{"formula": "CrS", "sg": "C2/c", "xc": "optB86b-vdW", "local spin moment on Cr [μ_B]": 2.85, "measured": "ordered moment = 3.4 μB (monoclinic, for Cr, neutron diffraction)"}
{"formula": "Ca3Cr2Si3O12", "sg": "Ia-3d", "xc": "revPBE+D3", "local spin moment on Cr [μ_B]": 2.40}
{"formula": "Sr3Cr2O8", "sg": "R-3m", "xc": "HSEsol", "local spin moment on Cr [μ_B]": 0.74}
{"formula": "Cr3C2", "sg": "Pnma", "xc": "LDA", "local spin moment on Cr [μ_B]": 0.00, "local spin moment on C [μ_B]": 0.00}
{"formula": "K3Cr2P3S12", "sg": "P21/c", "xc": "HSE06+D3", "remark": "it relaxed far from the starting structure", "local spin moment on Cr [μ_B]": 2.79}
{"formula": "hexagonal CrH", "sg": "P63/mmc", "xc": "BLYP", "local spin moment on Cr [μ_B]": 0.00}
{"formula": "YCrO4", "sg": "I41/amd", "xc": "LAK", "local spin moment on Cr [μ_B]": 0.85}
{"formula": "A15 Cr3Ga", "xc": "LDA", "local spin moment on Cr [μ_B]": 0.00}